* IrRh₃Cu₃ (space group P6₃/m): PET-MAD-S 1.6 (machine-learned potential) shear modulus (Hill average) 78.73 GPa, Young's modulus (Hill average) 209.7 GPa, elastic constant C11 324.8 GPa, elastic constant C12 164.3 GPa, elastic constant C13 132.6 GPa, elastic constant C33 364.1 GPa
* Zr₄PtCu (space group I422): PET-MAD-S 1.6 (machine-learned potential) shear modulus (Hill average) 26.85 GPa, Young's modulus (Hill average) 74.35 GPa, elastic constant C11 150.4 GPa, elastic constant C12 115.1 GPa, elastic constant C13 77.41 GPa, elastic constant C33 137.0 GPa
* Ti2NiZn5 (space group I4/mmm): MACE-MPA-0 (machine-learned potential) shear modulus (Hill average) 44.98 GPa, Young's modulus (Hill average) 118.5 GPa, elastic constant C11 162.2 GPa, elastic constant C12 57.11 GPa, elastic constant C13 100.9 GPa, elastic constant C33 130.8 GPa
* BeCd₃Te₂Se₂ (space group Cmm2): PET-MAD-S 1.6 (machine-learned potential) shear modulus (Hill average) 19.38 GPa, Young's modulus (Hill average) 51.12 GPa, highest zone-centre vibration of the computed cell 418.0 cm⁻¹, energy of mixing from BeCd3Se4 and BeCd3Te4 in the P-43m structure 19.61 meV/atom, Poisson's ratio (Hill average) 0.319, longitudinal speed of sound in a polycrystal 3.623 km/s
* SrGaNbO₅ (space group C2/c): SevenNet-0 (machine-learned potential) shear modulus (Hill average) 48.14 GPa, Young's modulus (Hill average) 124.5 GPa, highest zone-centre vibration of the computed cell 813.9 cm⁻¹, Poisson's ratio (Hill average) 0.293, longitudinal speed of sound in a polycrystal 5.842 km/s, transverse speed of sound in a polycrystal 3.161 km/s
* rhombohedral potassium niobate (space group R3m): r²SCAN shear modulus (Hill average) 45.70 GPa, Young's modulus (Hill average) 122.2 GPa, Poisson's ratio (Hill average) 0.338, longitudinal speed of sound in a polycrystal 6.369 km/s, transverse speed of sound in a polycrystal 3.154 km/s, elastic Debye temperature 448.1 K
* ScMnFe₄ (space group F4̄3m): MACE-MPA-0 (machine-learned potential) shear modulus (Hill average) 66.95 GPa, Young's modulus (Hill average) 171.1 GPa, elastic constant C11 202.4 GPa, elastic constant C12 91.04 GPa, elastic constant C44 75.74 GPa, Poisson's ratio (Hill average) 0.278
* Pd₆NiAg₂Sn₃ (space group C2/m): SevenNet-l3i5 (machine-learned potential) shear modulus (Hill average) 35.02 GPa, Young's modulus (Hill average) 96.75 GPa, highest zone-centre vibration of the computed cell 185.5 cm⁻¹, energy of mixing from Pd2NiSn and Pd2AgSn in the P4/mmm structure 8.597 meV/atom, Poisson's ratio (Hill average) 0.381, longitudinal speed of sound in a polycrystal 4.174 km/s
* ordered Sr₀.₅Ca₀.₅Se₂ (space group P4/nbm): PBEsol shear modulus (Hill average) 28.83 GPa, Young's modulus (Hill average) 72.43 GPa, elastic constant C11 80.79 GPa, elastic constant C12 54.93 GPa, elastic constant C13 24.31 GPa, elastic constant C33 81.62 GPa
* MoCo2Cu (space group I4/mmm): SevenNet-l3i5 (machine-learned potential) shear modulus (Hill average) 80.57 GPa, Young's modulus (Hill average) 218.2 GPa, elastic constant C11 313.6 GPa, elastic constant C12 233.7 GPa, elastic constant C13 211.6 GPa, elastic constant C33 310.6 GPa
* AuAlS₂ (space group C2/m): r²SCAN shear modulus (Hill average) 33.03 GPa, Young's modulus (Hill average) 88.06 GPa, Poisson's ratio (Hill average) 0.333, longitudinal speed of sound in a polycrystal 4.625 km/s, transverse speed of sound in a polycrystal 2.314 km/s, elastic Debye temperature 287.7 K
* ordered HfSe₀.₅Te₁.₅ (space group P3̄m1): r²SCAN+D3(BJ) shear modulus (Hill average) 19.84 GPa, Young's modulus (Hill average) 47.83 GPa, elastic constant C11 85.64 GPa, elastic constant C12 15.06 GPa, elastic constant C13 9.16 GPa, elastic constant C33 32.56 GPa
* Ca₄MoW₂SeO₁₆ (space group P2): PET-OMat-S (machine-learned potential) shear modulus (Hill average) 29.93 GPa, Young's modulus (Hill average) 79.19 GPa, highest zone-centre vibration of the computed cell 868.6 cm⁻¹, energy of mixing from Ca2MoWO8 and Ca2WSeO8 in the P2/c structure -1.158 meV/atom, Poisson's ratio (Hill average) 0.323, longitudinal speed of sound in a polycrystal 4.807 km/s
* BeZnTeSe (space group Pmc2₁): r²SCAN shear modulus (Hill average) 36.00 GPa, Young's modulus (Hill average) 90.53 GPa, highest zone-centre vibration of the computed cell 475.7 cm⁻¹, energy of mixing from BeZnTe2 and BeZnSe2 in the Pmc21 structure 40.69 meV/atom, Poisson's ratio (Hill average) 0.258, longitudinal speed of sound in a polycrystal 4.611 km/s
* Co2ZnSn4 (space group R-3m): MACE-MPA-0 (machine-learned potential) shear modulus (Hill average) 38.83 GPa, Young's modulus (Hill average) 100.6 GPa, elastic constant C11 132.9 GPa, elastic constant C12 53.79 GPa, elastic constant C13 53.29 GPa, elastic constant C33 150.7 GPa
* Cr₃Ni₁₂Zn (space group P4/mmm): MACE-MPA-0 (machine-learned potential) shear modulus (Hill average) 104.2 GPa, Young's modulus (Hill average) 264.8 GPa, elastic constant C11 289.4 GPa, elastic constant C12 144.0 GPa, elastic constant C13 144.7 GPa, elastic constant C33 290.9 GPa